Simulation summary

SnSb₂Se₂Te₂ in No. 166, Bi substitutional on Sn, 1/4 substitution | LDA | density of states within about 0.4 eV of the Fermi level: 0.438 states/eV per atom